Relaxed structures from a DFT study of these cases:
- atomic Cl on the Ru(10-10) surface; 1.4 Cl atoms/nm²
- subsurface interstitial Cl under the Ru(10-10) surface; 1.4 Cl atoms/nm²
- inward diffusion of Cl at the Ru(10-10) surface; 1.4 Cl atoms/nm²
- the transition state for diffusion of Cl into the Ru(10-10) surface; 1.4 Cl atoms/nm²

They can include metastable forms, forms that only their symmetry keeps from distorting, and reference structures, such as a clean host or a free molecule. Many lattices were held, and may come from another functional. Learned potentials proposed many of the starting structures, and made any amorphous part.

A slab (1 Cl and 60 Ru atoms), relaxed in rev-vdW-DF2 with the first 18 atoms held:
61
Lattice="8.127 0 0 0 8.5463 0 0 0 23.7" pbc="T T F"
Ru 1.355 1.068 5.5
Ru 4.064 1.068 5.5
Ru 6.772 1.068 5.5
Ru 1.355 5.341 5.5
Ru 4.064 5.341 5.5
Ru 6.772 5.341 5.5
Ru 0 3.205 6.282
Ru 2.709 3.205 6.282
Ru 5.418 3.205 6.282
Ru 0 7.478 6.282
Ru 2.709 7.478 6.282
Ru 5.418 7.478 6.282
Ru 0 1.068 7.846
Ru 2.709 1.068 7.846
Ru 5.418 1.068 7.846
Ru 0 5.341 7.846
Ru 2.709 5.341 7.846
Ru 5.418 5.341 7.846
Ru 1.354 3.205 8.599
Ru 4.064 3.205 8.599
Ru 6.772 3.205 8.597
Ru 1.355 7.478 8.596
Ru 4.063 7.478 8.596
Ru 6.772 7.478 8.596
Ru 1.353 1.068 10.178
Ru 4.066 1.068 10.178
Ru 6.773 1.069 10.181
Ru 1.353 5.342 10.178
Ru 4.065 5.342 10.178
Ru 6.772 5.341 10.181
Ru 2.709 3.205 10.943
Ru 2.709 7.478 10.948
Ru 0 3.205 10.961
Ru 5.418 3.205 10.961
Ru 0.001 7.478 10.955
Ru 5.418 7.478 10.955
Ru 0 1.078 12.544
Ru 2.71 1.068 12.54
Ru 5.42 1.078 12.544
Ru 0 5.331 12.544
Ru 2.71 5.341 12.54
Ru 5.42 5.331 12.544
Ru 1.368 3.204 13.302
Ru 4.051 3.204 13.302
Ru 6.773 3.204 13.337
Ru 1.358 7.478 13.303
Ru 4.061 7.477 13.304
Ru 6.773 7.478 13.297
Ru 6.774 1.047 14.844
Ru 6.773 5.361 14.844
Ru 1.351 1.084 14.857
Ru 4.069 1.084 14.857
Ru 1.351 5.324 14.857
Ru 4.069 5.323 14.857
Ru 0.007 7.477 15.528
Ru 2.71 7.477 15.533
Ru 5.412 7.477 15.528
Ru 0.001 3.205 15.613
Ru 2.709 3.204 15.563
Ru 5.419 3.205 15.615
Cl 6.774 3.201 17.575

A slab (1 Cl and 60 Ru atoms), relaxed in rev-vdW-DF2 with the first 18 atoms held:
61
Lattice="8.127 0 0 0 8.5463 0 0 0 23.7" pbc="T T F"
Ru 1.355 1.068 5.5
Ru 4.064 1.068 5.5
Ru 6.772 1.068 5.5
Ru 1.355 5.341 5.5
Ru 4.064 5.341 5.5
Ru 6.772 5.341 5.5
Ru 0 3.205 6.282
Ru 2.709 3.205 6.282
Ru 5.418 3.205 6.282
Ru 0 7.478 6.282
Ru 2.709 7.478 6.282
Ru 5.418 7.478 6.282
Ru 0 1.068 7.846
Ru 2.709 1.068 7.846
Ru 5.418 1.068 7.846
Ru 0 5.341 7.846
Ru 2.709 5.341 7.846
Ru 5.418 5.341 7.846
Ru 1.354 3.207 8.6
Ru 4.062 3.206 8.6
Ru 6.773 3.203 8.593
Ru 1.354 7.476 8.6
Ru 4.062 7.477 8.6
Ru 6.773 7.48 8.593
Ru 1.351 1.068 10.182
Ru 4.063 1.068 10.184
Ru 6.771 1.068 10.179
Ru 1.337 5.341 10.191
Ru 4.079 5.341 10.193
Ru 6.774 5.341 10.172
Ru 2.706 3.2 10.944
Ru 2.706 7.484 10.944
Ru 5.423 3.202 10.953
Ru 8.123 3.2 10.953
Ru 5.424 7.481 10.953
Ru 8.123 7.482 10.953
Ru 2.706 1.069 12.54
Ru 0.005 5.341 12.536
Ru 2.687 5.342 12.518
Ru 5.411 5.341 12.518
Ru 5.43 1.068 12.558
Ru 8.106 1.068 12.563
Ru 1.346 3.187 13.311
Ru 4.064 3.189 13.287
Ru 6.763 3.239 13.342
Ru 6.763 7.444 13.342
Ru 1.346 7.496 13.311
Ru 4.064 7.494 13.287
Ru 1.44 5.341 14.795
Ru 4.054 5.341 14.78
Ru 1.334 1.068 14.884
Ru 4.087 1.068 14.884
Ru 6.78 1.068 14.852
Ru 0.017 3.229 15.543
Ru 5.42 3.246 15.508
Ru 5.42 7.437 15.507
Ru 0.017 7.454 15.543
Ru 2.737 3.197 15.572
Ru 2.737 7.486 15.572
Ru 5.363 5.342 16.853
Cl 7.724 5.341 16.893

A slab (1 Cl and 60 Ru atoms), relaxed in rev-vdW-DF2 with the first 18 atoms held:
61
Lattice="8.127 0 0 0 8.5463 0 0 0 23.7" pbc="T T F"
Ru 1.355 1.068 5.5
Ru 4.064 1.068 5.5
Ru 6.772 1.068 5.5
Ru 1.355 5.341 5.5
Ru 4.064 5.341 5.5
Ru 6.772 5.341 5.5
Ru 0 3.205 6.282
Ru 2.709 3.205 6.282
Ru 5.418 3.205 6.282
Ru 0 7.478 6.282
Ru 2.709 7.478 6.282
Ru 5.418 7.478 6.282
Ru 0 1.068 7.846
Ru 2.709 1.068 7.846
Ru 5.418 1.068 7.846
Ru 0 5.341 7.846
Ru 2.709 5.341 7.846
Ru 5.418 5.341 7.846
Ru 1.354 3.229 8.532
Ru 4.064 3.229 8.532
Ru 6.772 3.219 8.647
Ru 1.35 7.452 8.636
Ru 4.069 7.452 8.636
Ru 6.772 7.479 8.651
Ru 1.111 1.255 10.085
Ru 4.306 1.255 10.085
Ru 1.265 5.201 10.173
Ru 4.153 5.201 10.173
Ru 6.772 5.345 10.248
Ru 6.772 1.045 10.307
Ru 2.709 6.948 11.037
Ru 5.419 7.446 11.006
Ru 8.126 7.447 11.006
Ru 2.709 3.211 11.083
Ru 5.466 3.237 11.113
Ru 8.079 3.237 11.112
Cl 2.709 0.464 11.175
Ru -0.001 5.364 12.649
Ru 5.419 5.364 12.649
Ru 0.022 1.067 12.659
Ru 5.395 1.066 12.659
Ru 2.709 5.23 12.794
Ru 2.708 1.249 13.108
Ru 6.772 3.22 13.43
Ru 6.772 7.488 13.411
Ru 1.265 3.25 13.523
Ru 4.153 3.25 13.523
Ru 1.363 7.455 13.458
Ru 4.055 7.455 13.458
Ru 6.772 1.097 15.02
Ru 1.343 5.347 15.03
Ru 4.077 5.347 15.031
Ru 6.773 5.35 14.99
Ru 1.294 1.085 15.143
Ru 4.123 1.085 15.142
Ru 2.709 7.49 15.69
Ru 5.445 7.48 15.662
Ru 8.101 7.48 15.662
Ru 5.444 3.234 15.753
Ru 8.102 3.234 15.753
Ru 2.709 3.266 15.755

A slab (1 Cl and 60 Ru atoms), relaxed in rev-vdW-DF2 with the first 18 atoms held:
61
Lattice="8.127 0 0 0 8.5463 0 0 0 23.7" pbc="T T F"
Ru 1.355 1.068 5.5
Ru 4.064 1.068 5.5
Ru 6.772 1.068 5.5
Ru 1.355 5.341 5.5
Ru 4.064 5.341 5.5
Ru 6.772 5.341 5.5
Ru 0 3.205 6.282
Ru 2.709 3.205 6.282
Ru 5.418 3.205 6.282
Ru 0 7.478 6.282
Ru 2.709 7.478 6.282
Ru 5.418 7.478 6.282
Ru 0 1.068 7.846
Ru 2.709 1.068 7.846
Ru 5.418 1.068 7.846
Ru 0 5.341 7.846
Ru 2.709 5.341 7.846
Ru 5.418 5.341 7.846
Ru 1.345 3.205 8.598
Ru 4.072 3.205 8.598
Ru 6.772 3.209 8.626
Ru 1.304 7.465 8.556
Ru 4.113 7.465 8.556
Ru 6.772 7.467 8.628
Ru 1.283 1.1 10.162
Ru 4.134 1.1 10.162
Ru 6.772 1.073 10.233
Ru 1.359 5.303 10.198
Ru 4.058 5.303 10.198
Ru 6.772 5.323 10.233
Ru 2.709 7.637 10.613
Ru 2.709 3.09 10.9
Ru 5.422 3.215 11.011
Ru 8.122 3.215 11.011
Ru 0.006 7.455 11.025
Ru 5.41 7.455 11.025
Ru 2.708 1.039 12.617
Ru 5.469 1.089 12.562
Ru 8.075 1.088 12.563
Ru 2.709 4.837 12.626
Ru 0.01 5.299 12.64
Ru 5.406 5.299 12.64
Cl 2.709 6.927 12.566
Ru 6.772 7.451 13.291
Ru 6.772 3.191 13.406
Ru 1.271 3.039 13.478
Ru 4.145 3.039 13.478
Ru 1.069 7.659 13.667
Ru 4.347 7.661 13.668
Ru 6.77 1.03 14.982
Ru 1.35 5.308 14.953
Ru 4.065 5.309 14.953
Ru 6.77 5.387 14.968
Ru 1.374 1.092 15.184
Ru 4.04 1.093 15.186
Ru 2.707 3.22 15.687
Ru 5.439 3.215 15.674
Ru 8.102 3.213 15.673
Ru 2.707 7.428 15.754
Ru 5.44 7.461 15.859
Ru 8.102 7.461 15.858

A slab (1 Cl and 60 Ru atoms), relaxed in rev-vdW-DF2 with the first 18 atoms held:
61
Lattice="8.127 0 0 0 8.5463 0 0 0 23.7" pbc="T T F"
Ru 1.355 1.068 5.5
Ru 4.064 1.068 5.5
Ru 6.772 1.068 5.5
Ru 1.355 5.341 5.5
Ru 4.064 5.341 5.5
Ru 6.772 5.341 5.5
Ru 0 3.205 6.282
Ru 2.709 3.205 6.282
Ru 5.418 3.205 6.282
Ru 0 7.478 6.282
Ru 2.709 7.478 6.282
Ru 5.418 7.478 6.282
Ru 0 1.068 7.846
Ru 2.709 1.068 7.846
Ru 5.418 1.068 7.846
Ru 0 5.341 7.846
Ru 2.709 5.341 7.846
Ru 5.418 5.341 7.846
Ru 1.355 3.219 8.608
Ru 4.068 3.21 8.597
Ru 6.768 3.21 8.597
Ru 1.355 7.469 8.56
Ru 4.078 7.482 8.581
Ru 6.757 7.482 8.581
Ru 1.355 1.115 10.146
Ru 4.087 1.101 10.181
Ru 6.749 1.101 10.181
Ru 1.355 5.33 10.199
Ru 4.078 5.297 10.199
Ru 6.76 5.297 10.2
Ru 2.892 7.417 10.86
Ru 7.945 7.418 10.86
Ru 2.713 3.223 10.985
Ru 5.418 3.205 11.012
Ru 8.124 3.223 10.985
Ru 5.419 7.476 10.992
Cl 1.356 8.104 12.189
Ru 5.418 1.064 12.611
Ru 2.811 1.18 12.605
Ru 8.025 1.179 12.604
Ru 2.72 5.333 12.626
Ru 5.419 5.341 12.609
Ru 8.116 5.332 12.624
Ru 1.356 3.216 13.407
Ru 4.08 3.273 13.396
Ru 6.758 3.272 13.396
Ru 4.068 7.458 13.429
Ru 6.768 7.458 13.426
Ru 1.352 7.143 14.058
Ru 4.084 1.047 14.934
Ru 6.752 1.048 14.933
Ru 1.355 1.03 14.967
Ru 4.04 5.341 14.995
Ru 6.801 5.342 14.995
Ru 1.357 5.051 15.199
Ru 5.42 3.2 15.635
Ru 2.77 3.097 15.678
Ru 8.069 3.098 15.677
Ru 5.418 7.414 15.675
Ru 2.886 7.549 15.895
Ru 7.95 7.555 15.897

A slab (1 Cl and 60 Ru atoms), relaxed in rev-vdW-DF2 with the first 18 atoms held:
61
Lattice="8.127 0 0 0 8.5463 0 0 0 23.7" pbc="T T F"
Ru 1.355 1.068 5.5
Ru 4.064 1.068 5.5
Ru 6.772 1.068 5.5
Ru 1.355 5.341 5.5
Ru 4.064 5.341 5.5
Ru 6.772 5.341 5.5
Ru 0 3.205 6.282
Ru 2.709 3.205 6.282
Ru 5.418 3.205 6.282
Ru 0 7.478 6.282
Ru 2.709 7.478 6.282
Ru 5.418 7.478 6.282
Ru 0 1.068 7.846
Ru 2.709 1.068 7.846
Ru 5.418 1.068 7.846
Ru 0 5.341 7.846
Ru 2.709 5.341 7.846
Ru 5.418 5.341 7.846
Ru 1.355 3.204 8.601
Ru 4.064 3.204 8.595
Ru 6.772 3.204 8.595
Ru 1.354 7.479 8.581
Ru 4.063 7.476 8.601
Ru 6.773 7.476 8.6
Ru 1.354 1.077 10.179
Ru 4.07 1.076 10.178
Ru 6.766 1.076 10.178
Ru 1.355 5.323 10.185
Ru 4.073 5.328 10.176
Ru 6.764 5.329 10.175
Ru 2.761 7.483 10.918
Ru 8.075 7.483 10.919
Ru 2.713 3.204 10.958
Ru 5.418 3.207 10.971
Ru 8.124 3.204 10.958
Ru 5.418 7.481 10.965
Ru 2.716 1.11 12.55
Ru 5.42 1.076 12.54
Ru 8.12 1.11 12.549
Ru 2.741 5.306 12.574
Ru 5.418 5.33 12.566
Ru 8.095 5.305 12.575
Cl 1.355 7.266 12.776
Ru 4.068 3.194 13.333
Ru 6.769 3.195 13.332
Ru 1.355 3.179 13.357
Ru 4.135 7.483 13.363
Ru 6.702 7.483 13.363
Ru 1.356 0.981 14.842
Ru 4.048 1.064 14.874
Ru 6.791 1.065 14.874
Ru 1.356 5.338 14.916
Ru 4.059 5.331 14.898
Ru 6.778 5.331 14.899
Ru 0.025 3.199 15.592
Ru 2.685 3.198 15.593
Ru 5.419 3.171 15.612
Ru 0.004 7.482 15.629
Ru 2.705 7.481 15.631
Ru 5.419 7.499 15.631
Ru 5.416 1.1 16.993

A slab (1 Cl and 60 Ru atoms), relaxed in rev-vdW-DF2 with the first 18 atoms held:
61
Lattice="8.127 0 0 0 8.5463 0 0 0 23.7" pbc="T T F"
Ru 1.355 1.068 5.5
Ru 4.064 1.068 5.5
Ru 6.772 1.068 5.5
Ru 1.355 5.341 5.5
Ru 4.064 5.341 5.5
Ru 6.772 5.341 5.5
Ru 0 3.205 6.282
Ru 2.709 3.205 6.282
Ru 5.418 3.205 6.282
Ru 0 7.478 6.282
Ru 2.709 7.478 6.282
Ru 5.418 7.478 6.282
Ru 0 1.068 7.846
Ru 2.709 1.068 7.846
Ru 5.418 1.068 7.846
Ru 0 5.341 7.846
Ru 2.709 5.341 7.846
Ru 5.418 5.341 7.846
Ru 1.354 3.203 8.604
Ru 4.066 3.205 8.595
Ru 6.77 3.205 8.595
Ru 1.354 7.475 8.584
Ru 4.063 7.48 8.604
Ru 6.773 7.48 8.604
Ru 1.354 1.076 10.184
Ru 4.073 1.079 10.18
Ru 6.762 1.079 10.18
Ru 1.354 5.33 10.193
Ru 4.068 5.336 10.17
Ru 6.768 5.336 10.17
Ru 2.763 7.475 10.931
Ru 8.072 7.475 10.931
Ru 2.71 3.2 10.95
Ru 5.418 3.205 10.964
Ru 8.126 3.2 10.95
Ru 5.418 7.479 10.973
Ru 2.765 5.274 12.519
Ru 8.07 5.275 12.52
Ru 2.731 1.111 12.589
Ru 5.418 1.09 12.563
Ru 8.105 1.111 12.589
Ru 5.418 5.355 12.569
Cl 1.354 7.689 12.785
Ru 4.081 3.211 13.33
Ru 6.755 3.212 13.33
Ru 1.355 3.242 13.358
Ru 4.139 7.5 13.383
Ru 6.696 7.5 13.383
Ru 1.354 5.754 14.611
Ru 1.354 1.089 14.914
Ru 4.061 1.094 14.921
Ru 6.775 1.095 14.921
Ru 4.039 5.381 14.887
Ru 6.796 5.381 14.887
Ru 2.717 3.273 15.582
Ru 5.418 3.256 15.561
Ru 8.121 3.275 15.582
Ru 5.418 7.507 15.633
Ru 2.733 7.546 15.692
Ru 8.102 7.547 15.692
Ru 1.358 4.869 16.83
